DFT results

Zr₀.₅₅Y₀.₄₅O₁.₇₇₅ glass | r²SCAN+rVV10 (remark: a learned potential made the glass) | mass density ρm 5.346 g cm⁻³ | modulus of elasticity in tension 134 GPa | average cation coordination number 6.51 | average nearest-neighbor bond length 2.212 Å | formation energy per atom (E_form) -3.75 eV per atom
Sn₀.₈Si₀.₁₂W₀.₀₈O₂.₀₈ glass | r²SCAN with HSE06's shift (remark: a learned potential made the glass) | calculated optical band gap Eg from the Tauc plot 2.89 eV | index of refraction at 633 nm 2.005
amorphous Fe56B30Si14 | r2SCAN (remark: a learned potential made the glass) | mass density ρm 6.517 g cm⁻³ | ⟨CN⟩ 11.4 | average nearest-neighbor bond length 2.388 Å | formation energy per atom (E_form) -0.0310 eV per atom
Zr₀.₇₇Ti₀.₂₃O₂ glass | r²SCAN+rVV10 (remark: a learned potential made the glass) | mass density ρm 5.285 g cm⁻³ | modulus of elasticity in tension 144 GPa | average cation coordination number 6.53 | average nearest-neighbor bond length 2.107 Å | formation energy per atom (E_form) -3.59 eV per atom
Hf₀.₅₉Ta₀.₃₄Ba₀.₀₇O₂.₁ glass | r2SCAN (remark: a learned potential made the glass) | static k value 17.5
Si₀.₇₃Al₀.₂₂Zn₀.₀₅O₁.₈₄ glass | r2SCAN (remark: a learned potential made the glass) | static k value 4.54
amorphous Al64Si36 oxynitride with 16% N | r²SCAN+rVV10 (remark: a learned potential made the glass) | mass density ρm 2.940 g cm⁻³ | modulus of elasticity in tension 149 GPa | average cation coordination number 4.28 | average nearest-neighbor bond length 1.767 Å | formation energy per atom (E_form) -2.76 eV per atom
La₀.₇₅Hf₀.₂₅O₁.₆₂₅ glass | r²SCAN+rVV10 (remark: a learned potential made the glass) | mass density ρm 7.004 g cm⁻³ | modulus of elasticity in tension 96.5 GPa | average cation coordination number 6.53 | average nearest-neighbor bond length 2.383 Å | formation energy per atom (E_form) -3.73 eV per atom
amorphous Si57B30Ca13 oxynitride with 54% N | r2SCAN (remark: a learned potential made the glass) | static k value 7.53
Ge₁₁In₇S₇₆Te₆ glass | r²SCAN with HSE06's shift (remark: a learned potential made the glass) | index of refraction at 1550 nm 2.303
amorphous Al67Sc33 oxynitride with 43% N | r2SCAN (remark: a learned potential made the glass) | static k value 13.8
amorphous B54Si46 oxynitride with 11% N | r²SCAN with HSE06's shift (remark: a learned potential made the glass) | calculated optical band gap Eg from the Tauc plot 6.02 eV | index of refraction at 633 nm 1.511